First-principles data

Q: What does r2SCAN+SOC give for Zn_Ga (next to 4 As) in ordered In₀.₅Ga₀.₅As₀.₇₅Sb₀.₂₅ (Pmm2) (sublattice concentration 1/8) (remark: doubtful)?
A: The energy of substitution is 0.34 eV.